Computed values

| Compound | Space group | System | Method | Remark | Result |
|---|---|---|---|---|---|
| substitutional N on the O site in amorphous Ga-Zn-O (Ga:Zn = 1:2) | - | at an O site originally bonded to Zn at 1.96 Å, Zn at 1.97 Å, Zn at 1.99 Å, Zn at 2.00 Å | r2SCAN meta-GGA | a learned potential made the glass; not checked against measurements, and a related check on crystals missed; a single hole may be bound too weakly; one site in one model; the holes would rather be in the valence band | effective two-electron correlation energy (U_eff) 1.26 eV |
| bare cubic TaN(100), distorted | - | surface Ta atom (bonded to 5 N, and to O of the adsorbate; 0.6 Å below the adsorbate-free surface's top heavy atom) beside intact adsorbed MeOH, coverage 0.65 per nm² | RPBE ΔSCF on r²SCAN+rVV10 geometries | its lab check passed, but had no case like this; the thin slab distorts; the surface is metastable, as it has a lower form; the slab is probably too thin, so it may be 0.4 eV off | ΔBE(Ta 4f7/2) vs. the substrate peak -0.12 eV |
| Si–Si bond breaking by F⁻ attack on SiH₂F-SiH₃ in water (cluster model for Si) | - | 3 further explicit waters, etchant at 1 mol/L, associative path | ωB97M-V/C-PCM//B3LYP-D4 | this method missed its lab check | Gibbs free energy of the reactant complex relative to the separated reactants at 25 °C 30.1 kJ/mol; Gibbs free energy of the first intermediate (adduct) relative to the separated reactants at 25 °C -6.6 kJ/mol; ΔG_TS2 (Si-Si breaking, T = 25 °C, relative to the free reactants) 47.4 kJ/mol; ΔG of the second intermediate vs. separated reactants (bond broken, new group bound to the center, 25 °C) 39.3 kJ/mol; INT3 free energy at 25 °C referenced to infinitely separated reactants (after bond scission, with a new group on the reaction center) 34.2 kJ/mol; ΔG_TS4 relative to the sum of the isolated reactants (transfer of 2 H, T = 25 °C) 41.1 kJ/mol |
| CrB-type NbB | Cmcm | - | r²SCAN (VASP) | not checked against measurements | (ρ₀λ)_a, constant mean free path 19.1 ×10⁻¹⁶ Ω m²; product of bulk resistivity and electron mean free path for current along b, with constant mean free path 12.8 ×10⁻¹⁶ Ω m²; c-axis ρ₀λ figure of merit in the constant-mean-free-path approximation 12.7 ×10⁻¹⁶ Ω m²; product of bulk resistivity and electron mean free path, averaged over current directions, with constant mean free path 14.3 ×10⁻¹⁶ Ω m² |
| free-standing (101) slab of tetragonal (P42/nmc) ZrO₂ with 5 cation layers | - | indexed on a 3.6 × 3.6 × 5.2 Å cell, with 1 H2O taken up on each face per 45 Å² cell | r²SCAN+rVV10 | not checked against measurements; sensitive to the arrangement of H; the k-mesh can miss a band edge | IP (average of both sides) 6.91 eV; electron affinity E_vac − EC (avg. of both sides) 2.48 eV; computed Eg (counting any surface states) 4.4 eV |
| Al3Ti | I4/mmm | 0.2 at.% excess Ti, D022 structure | PBEsol + dilute-defect thermodynamics | the same calculation in r2SCAN missed its lab check on diffusion in compounds | Q_eff for basal-plane diffusion via Al vacancies at 300 °C, E_f + Em 2.80 eV; Q_eff for basal-plane diffusion via Ti vacancies at 300 °C, E_f + Em 5.15 eV; Q_eff ⊥ c (300 °C, Al antisite-vacancy pair, formation + migration) 7.95 eV; Q_eff ⊥ c (300 °C, Ti antisite-vacancy pair, formation + migration) 3.06 eV; in-plane (⟂ c) effective diffusion activation energy at 300 °C, divacancy mechanism, including formation and migration terms 5.45 eV; basal-plane apparent activation energy for diffusion by the Al interstitial mechanism at 300 °C, formation plus migration 3.69 eV |
| body-centered cubic Mo | - | point defect Cᵢ, in the lowest form on its migration path | DFT (PBEsol) | this method missed its lab check | P_min, lowest principal value of the elastic dipole tensor Pij (P > 0 for expansion) 8.3 eV; intermediate principal elastic dipole component (sign convention: positive = expansive) 8.3 eV; elastic dipole tensor, max. principal value (> 0 for expansion) 26.1 eV |
| Mo(NH)I₂* dissociation to MoNI₂* and H* on the Mo/N termination of β-Mo₂N(001) | - | - | RPBE//rev-vdW-DF2 | the program warned about an electronic state | transition-state energy relative to the adsorbed reactant 1.53 eV |
| the Σ11 (554)/(-1-18)[1-10] asymmetric tilt grain boundary in fcc Cu | - | - | DFT (PBEsol) | the same calculation in r2SCAN missed its lab check; may depend on the cell's size | grain boundary formation energy 0.696 J/m² |
| decomposition of surface-bound CH₃CHOH to surface-bound CH₃CHO and hydrogen adatom on Co(0001) | - | - | optB88-vdW//rev-vdW-DF2 | not checked against measurements | ΔE of reaction with adsorbates at infinite separation -0.65 eV |
| gas-phase dissociative electron attachment e⁻ + ZrMeF3 → ZrF3 + CH3⁻ | - | - | r²SCAN-D4//ωB97X-D3(BJ) | not checked against measurements | minimum energy thermochemically required for the reaction at 0 K 3.10 eV |
| zincite (ZnO) | - | Vac_O–F_O complex, charge +1, atom: Zn with 2 O at 1.97 Å, 1 F at 2.32 Å and 1 Zn at 2.69 Å, 1.6 Å from the defect | r²SCAN ΔSCF | such values missed their lab check, which had only other elements | Zn 2p BE shift vs. pristine crystal 1.29 eV; initial-state Zn 2p binding-energy shift with respect to the pristine crystal 1.96 eV; screening contribution to the Zn 2p binding-energy shift with respect to the pristine crystal -0.67 eV |
| gaseous AlH2I⁻ | - | doublet, anion of: dihydridoiodoaluminium | ωB97X-D3(BJ) | - | harmonic frequency ω_1 (of 6 modes, lowest first) 265 1/cm; harmonic frequency ω_2 (of 6 modes, lowest first) 472 1/cm; harmonic frequency ω_3 (of 6 modes, lowest first) 583 1/cm; harmonic frequency ω_4 (of 6 modes, lowest first) 746 1/cm; harmonic frequency ω_5 (of 6 modes, lowest first) 1736 1/cm; harmonic frequency ω_6 (of 6 modes, lowest first) 1739 1/cm |
| amorphous SiO2 with 4.1 Si-CH3 per nm² | - | F atom (in C4F5; bonded to C; F-C 1.30 Å) of reacted hexafluorobutadiene (split into C5H3F5 (with CH3 from the slab, with no bond to the surface) and F (on Si)), coverage 0.69 per nm² | r²SCAN+rVV10 | one small patch, and a learned potential made the glass; other products may be lower | z − z(top heavy atom of the adsorbate-free surface) -0.5 Å |
| cubic Y₂O₃ | - | point defect Sn_Y, in its lowest form at each charge | DD-r²SCAN | not checked against measurements | minimum principal component of the elastic dipole tensor, charge state +1, Fermi level at the valence band maximum (positive for expansion) -9.4 eV; middle of the three eigenvalues of the elastic dipole P, charge state q = +1, Fermi level pinned at the VBM, P > 0 for expansion -9.4 eV; maximum eigenvalue of the elastic dipole tensor Pij for q = +1 and EF = E_VBM (positive = expansive) -7.0 eV |
| NH₂ adsorbed on Si₀.₅Ge₀.₅(100) with OH on the Si and H on the Ge of each dimer, on alternate sides of the row | - | coverage 0.82 per nm², intact | HSE06-D3//r²SCAN+rVV10 | not checked against measurements; one random arrangement of the alloy; at best metastable, as a reacted form is lower in r2SCAN+rVV10; a bond of the surface opens | adsorption energy (negative if bound) -2.14 eV |